DFT results

| formula | symmetry | system | method | remark | result |
|---|---|---|---|---|---|
| amorphous HfO2 film with Ti3AlC(001) top and bottom electrodes | - | Ti atom (bonded to 1 H at 1.96 Å, 2 C at 2.07 Å and 2 Al at 2.86 to 2.99 Å; bonded to the added H; 2.2 Å into the electrode from the electrode's other outer plane) at interstitial H (4.0 Å into the electrode from the electrode's outer plane) in a stack | PBEsol ΔSCF on r2SCAN geometries | atoms' shifts narrowly missed their lab check; one small model of the interface; the stack's own moments are left out | Ti 2p BE shift vs. the same atom without the defect -0.03 eV; initial-state Ti 2p binding energy shift relative to the same atom in the defect-free structure -0.04 eV; final-state term of ΔE_B(Ti 2p) relative to the same atom in the defect-free model 0.01 eV |
| orthorhombic Hf0.5Zr0.5O2 between TiN(111) electrodes with 5.6 more O per nm² | - | Ti atom (bonded to 1 C at 2.09 Å and 5 N at 2.10 to 2.17 Å; bonded to the added C; 2.3 Å into the electrode from the electrode's outer plane that the polarization points towards) at C on N's site (1.1 Å into the electrode from the electrode's outer plane that the polarization points towards) in a stack | r2SCAN ΔSCF | atoms' shifts narrowly missed their lab check; one small model of the interface; the oxide has a head-to-head domain wall | Ti 2p BE shift vs. the same atom without the defect -0.09 eV |
| rutile TiO2 | P42/mnm | F on O's site next to a vacancy of O, charge +3, atom: Ti with 4 O at 1.76 to 1.91 Å and 1 F at 2.07 Å, 2.1 Å from the defect | PBEsol ΔSCF on r2SCAN geometries | such values missed their lab check, which had only other elements | ΔBE(Ti 2p) vs. defect-free bulk -0.17 eV |
| TiN(001)/a-SiO2/TiN(001) stack with 1.7 extra O atoms per nm² | - | Ti atom (bonded to 5 N at 1.98 to 2.25 Å and 1 Si at 2.98 Å; 2.2 Å from the defect's centre; in the electrode's outer plane) at an O vacancy (2.0 Å into the amorphous SiO2 from the electrode's outer plane) in a stack | PBEsol ΔSCF on r2SCAN geometries | atoms' shifts narrowly missed their lab check; one small model of the interface | Ti 2p BE shift vs. the same atom without the defect -0.14 eV; initial-state Ti 2p binding energy shift relative to the same atom in the defect-free structure -0.15 eV; final-state term of ΔE_B(Ti 2p) relative to the same atom in the defect-free model 0.01 eV |
| TiN(001)/a-Al2O3/TiN(001) stack with 5.2 extra O atoms per nm² | - | Ti atom (bonded to 5 N at 1.93 to 2.14 Å; 2.3 Å from the defect's centre; 0.3 Å into the electrode from the electrode's outer plane) at an O vacancy (2.1 Å into the amorphous Al2O3 from the electrode's outer plane) in a stack | LAK ΔSCF on r2SCAN geometries | atoms' shifts narrowly missed their lab check; one small model of the interface; the stack has a lower, rebuilt form | Ti 2p BE shift vs. the same atom without the defect -0.77 eV |
| β-Si3N4 | - | Ti substituting for Si adjacent to a N monovacancy, charge +3, on the N site with 3 Si at 1.73 Å, atom: Ti with 4 N at 1.85 to 2.27 Å, part of the defect | r2SCAN ΔSCF | such values missed their lab check, which had only other elements; less sure, as charge may have moved towards the hole | Ti 2p BE shift referenced to the titanium-on-silicon defect with charge 0 1.84 eV; core-hole screening contribution to the Ti 2p binding-energy shift with respect to substitutional Ti_Si with charge 0 -0.36 eV |
| amorphous HfO2 and amorphous SiO2 between TiN(001) electrodes with 1.7 more O per nm² | - | Ti atom (bonded to 1 H at 1.76 Å and 6 N at 2.12 to 2.20 Å; bonded to the added H; 4.2 Å into the electrode from the electrode's outer plane against the amorphous HfO2) at interstitial H (3.2 Å into the electrode from the electrode's outer plane against the amorphous HfO2) in a stack | PBEsol ΔSCF on r2SCAN geometries | atoms' shifts narrowly missed their lab check; one small model of the interface; the stack has a lower, rebuilt form | Ti 2p BE shift vs. the same atom without the defect -0.04 eV; initial-state Ti 2p binding energy shift relative to the same atom in the defect-free structure -0.04 eV; final-state term of ΔE_B(Ti 2p) relative to the same atom in the defect-free model 0.00 eV |